First-principles data

We ran r²SCAN on Al₂Nb₅C₃ (space group R3̄m) and found that its elastic modulus c11 is 373 GPa, its elastic modulus c12 is 106 GPa, its elastic modulus c13 is 128 GPa, its elastic modulus c33 is 337 GPa, its elastic modulus c44 is 153 GPa and its elastic modulus c14 is -7.5 GPa.